DFT results

Q: What does LDA give for MgP2TiSe6 (space group C2) (remark: not the ground state; doubtful: it includes the strain energy of another functional's geometry)?
A: The E_form is -0.5 eV atom⁻¹.